## gas-phase protolysis NbH3Cp2 + HI → NbH3CpI + CpH
ωB97M-V//ωB97X-D3(BJ) results
Eckart tunneling factor at the highest transition state (100 °C): 1
Eckart tunneling factor at the highest transition state (200 °C): 1
Eckart tunneling factor at the highest transition state (300 °C): 1
Eckart tunneling factor at the highest transition state (400 °C): 1

## clean platinum (111) surface, reaction Co(C5H5)(CO)* → Co(C5H5)* + CO* (further dissociation; following CoCp(CO)2 → Co(C5H5)(CO)* + CO*; the grafted Co is bonded to three Pt of the surface), cell cross-section 1.07 nm² parallel to the surface
RPBE//r²SCAN+rVV10 results
remark: not checked against measurements; its electronic state is in doubt
activation barrier (from the start of the path): 0.32 eV
reverse barrier: 0.62 eV

## cubic gallium arsenide, H–Se defect pair (H_{i}–Se_{As}), net spin moment: 0 μB for charge +2, 1 μB for charge +1, metastable defect configuration for charge +1
HISS results
remark: one charge is never the lowest (negative U); the pair isn't bound at some charges; such values missed their lab check
emission width at 0 K (electron capture at charge +2): 0.17 eV
emission width at 0 K (hole capture at charge +1): 0.23 eV

## pristine (10-10) facet of AlN, recoil ejection of Al from the surface, kick 25° from the outward normal at a random open azimuth to the Al atom with 3 Al-N bonds to the surface, 0.21 Å below the highest atom, 0.93 nm² cell at 0 K
r²SCAN+rVV10 on r²SCAN geometries results
remark: not checked against measurements
frozen-atom removal energy (to take neutral Al far away with every atom frozen): 11.90 eV

## S-vacancy–F complex near the interface of h-BN on a single MoS2 layer, defect depth 1.5 Å from interface 1, host monolayer MoS2
r²SCAN+rVV10 results
remark: one site in one model; shallow levels aren't counted; includes a wider rearrangement of the stack
stable charge with the Fermi level at the VBM of monolayer MoS2: 1 e
stable charge with the Fermi level at the CBM of monolayer MoS2: 0.00 e

## amorphous 3:1:1 indium-gallium-zinc oxide, O atom (of a hydroxyl; neighbours Ga at 1.88 Å (which has 4 O), Zn at 2.15 Å (5 O), In at 2.32 Å (6 O); H at 1.023 Å; 1.02 Å from the defect) at interstitial H (charge +1; as a hydroxyl; nearest metals In at 2.5 Å, Ga at 2.6 Å, Zn at 2.6 Å, In at 2.6 Å and In at 2.7 Å)
DFT (r2SCAN) results
remark: not checked against measurements; a learned potential made the glass; without the cell's charged background, about 0.2 eV higher per unit of positive charge; with the core hole its sign may differ
initial-state O 1s binding-energy shift (relative to its element's mean in the defect-free film): 0.57 eV
initial-state O 1s binding-energy shift (relative to the same atom without the defect): 0.73 eV

## ZrN(100) surface carrying 1.2 adsorbed iodine atoms per nm², with no adsorbates beforehand, simulation cell with a 0.84 nm² cross-section parallel to the surface
RPBE//r²SCAN+rVV10 results
work function: 3.70 eV
change in work function from the unmodified surface: 1.57 eV

## HfO2/SiO2 gate stack on Si(001), Hf atom (bonded to 6 O at 1.92 to 2.24 Å; 2.4 Å from the defect's centre; 2.3 Å into the amorphous HfO2 from the SiO2/HfO2 interface nearest the channel's upper face) at an O vacancy (charge +2; 1.1 Å into the amorphous HfO2 from the SiO2/HfO2 interface nearest the channel's upper face) in a stack
PBEsol ΔSCF on HSE06 geometries results
remark: atoms' shifts narrowly missed their lab check; one small model of the interface; includes a wider rearrangement of the stack; without the defect, a final state kept from drawing electrons into an empty level; a final state kept from drawing electrons into an empty level; the frozen core made Hf's shifts 21% too large in test molecules
core-level Hf 4f binding-energy shift (relative to the same atom without the defect): 0.40 eV
initial-state part of the Hf 4f shift (relative to the same atom without the defect): 0.38 eV
final-state (screening) part of the Hf 4f shift (relative to the same atom without the defect): 0.02 eV

## amorphous In-Zn oxide (In:Zn = 1:1), In atom (bonded to 6 O; 3.47 Å from the defect) at interstitial H (charge -1; as a hydroxyl; nearest metals In at 2.6 Å, In at 2.7 Å, In at 3.2 Å, In at 3.2 Å and In at 3.4 Å)
DFT (r2SCAN) results
remark: such values missed their lab check, which had only other elements; a learned potential made the glass; it may ionize in a larger cell; metals trap two of the electrons, and in HSE06 such forms are almost never as stable as charge +1
quadrupole coupling C_Q of ¹¹⁵In: -173 MHz
field-gradient asymmetry η: 0.57

## an O vacancy with added H and F near the interface of SiO2 on the polar faces of 4H-SiC, 0.9 Å into the amorphous SiO2 from interface 1, the Si face, (0001), of 4H-SiC against SiO2
TASK results
remark: one site in one model; shallow levels aren't counted; its depth differs with its charge
stable charge with the Fermi level at the VBM of 4H-SiC: 2 e
stable charge with the Fermi level at the CBM of 4H-SiC: 0.00 e

## lone Mo adatom on an octahedrally coordinated (1T) ZrS2 monolayer
HSE06+D3(BJ)//r²SCAN+rVV10 results
remark: the same calculation in r2SCAN+rVV10 missed its lab check on metal adatoms
adsorption energy from the free atom (negative if bound): -3.782 eV

## one Ir_Si substitutional defect at 4.5 Å depth under the h-MoSi2(10-11) surface with Si termination
r²SCAN+rVV10 on rescaled rev-vdW-DF2 geometries results
remark: the same calculation in rev-vdW-DF2 missed its lab check on pure metals
substitution energy (Ir taken from solid Ir, Si returned to solid Si): 1.93 eV

## clean (100) facet of the cubic polymorph of TaN (distorted structure), Cl atom (bonded to Si, and to Ta of the surface; Cl-Si 2.28 Å, Cl-surface Ta 2.62 Å; one of 2 alike) of intact adsorbed Si2Cl6, adsorption density 0.65 nm⁻²
PBEsol ΔSCF on r²SCAN+rVV10 geometries results
remark: its lab check passed, but had no case like this; the thin slab distorts; the surface is metastable, as it has a lower form; partly dissociated, with a bond stretched by over 18%; the slab is probably too thin, so it may be 0.4 eV off
core-level Cl 2p3/2 binding energy (from the Fermi level, calibrated to one measured line): 199.85 eV

## the reactant complex of the gas-phase reaction Hf(MeCp)2(CH3)2 + HOSiH2OSiH2OH → Hf(OSiH2OSiH2OH)(MeCp)2(CH3) + CH4, singlet; path: direct proton transfer from the second OH; second reactant: a molecular model of a pair of neighbouring silanols; surface modeled: silica
ωB97X-D3(BJ) results
Hf-O distance (bond that the reaction forms): 4.83 Å
Hf-O Mayer bond order (bond that the reaction forms): 0.00
H-C distance (bond that the reaction forms): 2.39 Å
H-C Mayer bond order (bond that the reaction forms): 0.07
H-O distance (bond that the reaction forms): 2.48 Å
H-O Mayer bond order (bond that the reaction forms): 0.03

## 2H-MoTe2 (P63/mmc) with 6.25% of the Te atoms replaced by N (1.6×10²¹ cm⁻³), bulk layered material, ordered neutral dopants, lattice constants fixed at pristine r2SCAN+rVV10 values, SOC neglected
TASK on r²SCAN+rVV10 geometries results
remark: not checked against measurements
band velocity relative to the undoped band's (corrected for the array's band folding, valence band, at the level that one hole per dopant would reach): 0.94
spectral weight kept by the unfolded band (valence band, at the level that one hole per dopant would reach): 58 %
share of the band on N (valence band, at the level that one hole per dopant would reach): 0.3 %
share of the band on the replaced atom before doping (valence band, at the level that one hole per dopant would reach): 1.1 %

## sapphire (alumina), As on the O site (As_{O}), net spin moment: 0 μB for charge +3, 1 μB for charge +2, metastable defect configuration for charge +3
r²SCAN + one-dimensional multiphonon theory with HSE06 coupling results
remark: it has rearranged away from the named sites; one charge is never the lowest (negative U); the repulsion is overstated; such values missed their lab check badly, and real capture can be far faster
direct multiphonon capture cross-section at 300 K (hole capture at charge +2): 6.6e-21 cm²

## gas-phase protonolysis VOCl3 + (CH3)3CNH2 → VO((CH3)3CNH)Cl2 + HCl
PBE0-D3(BJ)//ωB97X-D3(BJ) results
remark: the same calculation in ωB97M-V missed its lab check on transition metals' reaction enthalpies
reaction enthalpy at 298 K: -5.0 kJ/mol

## antipolar orthorhombic (Pbca) Hf0.5Zr0.5O2 with Sr on 6.25% of the cation sites and compensating vacancies on 3.12% of the O sites, clamped to the polar phase's (111) plane at +2% biaxial strain, in its own lowest orientation, one quasi-random Hf15Zr15Sr2O62 cell
DFT (r2SCAN) results
remark: not checked against measurements
shortest edge of the pseudocubic cell: 5.078 Å
middle edge of the pseudocubic cell: 5.173 Å
longest edge of the pseudocubic cell: 5.321 Å

## Zn7MgSe8 [No. 216], Ta on the Zn site (Ta_{Zn}), chemically ordered alloy, 4b site, 4 Se neighbors, mean bond length 2.47 Å
hybrid DFT (HSE06) results
remark: a further charge may be stable
highest stable charge: 3 e
lowest stable charge: 0.00 e

## hydroxylated (0001) slab of hexagonal La2O3 (OH coverage: 10.0 nm⁻²), surface O atom (bonded to 3 La, and to In of the adsorbate; 0.8 Å below the adsorbate-free surface's top heavy atom) beside the adsorbed product of the step O-H* + InMe3 → O-InMe2* + CH4, adsorption density 0.83 nm⁻²
HSE06 ΔSCF on r²SCAN+rVV10 geometries results
remark: its lab check passed, but had no case like this; one of several forms of this termination; the surface is metastable, as it has a lower form; the substrate's O line converged slowly; the product may have lower forms; a little less sure, as it converged slowly
core-level O 1s binding-energy shift (relative to the substrate's own line): 0.60 eV

## reduced-density amorphous InGaZnO4 (ρ = 5.24 g cm⁻³), O atom (bonded to 2 In and 1 Zn; 3.59 Å from the defect) at an O vacancy with one H 2.6 Å away (charge -1; as H on metal; the missing O was bonded to 2 In and 2 Zn; the metals nearest to the vacant site are In at 1.6 Å, In at 2.0 Å, Zn at 2.2 Å, Zn at 2.3 Å and Ga at 3.4 Å)
HSE06 on r²SCAN geometries results
remark: such values missed their lab check; a learned potential made the glass; metals trap two of the electrons, and in HSE06 such forms are almost never as stable as charge +1
quadrupole coupling C_Q of ¹⁷O: 5.01 MHz

## gallium antimonide [No. 216], struck Sb lattice atom, single 15.7 eV recoil along [0.17 -1 0.01] in a 144-atom cell at 0 K, 4-fold Ga coordination, launched 48° from the vector to a bonded neighbour, initial line of flight passing 1.8 Å from the Ga atom 4.8 Å ahead
r²SCAN molecular dynamics results
potential energy over the perfect crystal's (at 862.52 fs): 6.34 eV
potential energy over the perfect crystal's (at 1289.81 fs): 5.03 eV

## Si at the Σ11 (332)[1-10] symmetric tilt grain boundary in bcc W, A = 0.94 nm² per solute
DFT (r2SCAN) results
remark: only its sign was checked against measurements
Rice-Wang change in the work of separation per solute atom (negative if embrittling) (solute at its most stable site on either fracture surface): -1.01 eV
change in the work of separation per area (solute at its most stable site on either fracture surface): -0.17 J/m²

## amorphous SiO2 with 4.1 OH per nm², band of the antisymmetric Si-C stretch of CH3 bonded to Si (mixed with the rock of CH3 bonded to Si; motion of the slab's own bonds; 2 modes per cell) at the reacting site after the step O-H* + SiMe3Cl → O-SiMe3* + HCl, 1.5 nm² cell
r²SCAN+rVV10 results
remark: one small patch, and a learned potential made the glass; the product may have lower forms; less sure, as it couples to atoms that were held
share of the named motion in the band: 40 %